Computed values

formula  space group  system  method  remark  result
Ca₃FeN₃  P6₃/m, hexagonal  neutral interstitial calcium, 28-atom simulation cell, with respect to the elemental phases  BEEF-vdW  doubtful: it includes the strain energy of another functional's geometry  defect formation enthalpy ΔH_f 1.63 eV
Sn3Se4  R-3m  -  r2SCAN+rVV10  -  atomic volume 26.4 Å3/atom
Fr₃IrF₆(110) surface  Fm3̄m, cubic  6.8 Å thick  HSE06  doubtful: the cells may differ in a second way, such as a distortion that only some of them made, so their differences needn't come from the stated change  calculated smallest direct gap 2.853 eV
YCu₄Ga₆  P6̄m2, hexagonal  substitutional germanium impurity at the gallium site (12-fold site), on 1 of 18 sublattice sites  r²SCAN  -  density of electronic states g(E) within roughly 0.4 eV on either side of the Fermi level 0.301 states/eV per atom